Q: What does HSE06 give for Ge substituting for As (next to 1 Ga and 3 In) in In5GaN4As2 in P1 (1 in 4)?
A: The DOS near EF (about ±0.4 eV) is 0.045 states/eV per atom.

Q: What does HISS give for Ta3WCr8 in P3m1?
A: The DOS near EF (about ±0.4 eV) is 0.550 states/eV per atom.

Q: What does PBEsol give for Sn_Ti (site 2 of 2) in D024 Pd₃Ti in P6₃/mmc, no. 194 (1 in 12)?
A: The DOS near EF (about ±0.4 eV) is 0.405 states/eV per atom.

Q: What does rMS-RPBEl give for Ag₉In₂Sr₃ in C2/m, no. 12?
A: The DOS near EF (about ±0.4 eV) is 0.415 states/eV per atom.